First-principles data

VRhPtZn [P4mm]; r2SCAN+SOC; orbital moment μ_L of V for spins parallel to the a axis: 0.018 μ_B
Sc-Mn-Ru compound ScMnRu [Imma]; r2SCAN+SOC; Mn orbital magnetic moment (spin quantization axis along b): 0.011 μ_B; orbital moment μ_L of Mn for spins parallel to the c axis: 0.007 μ_B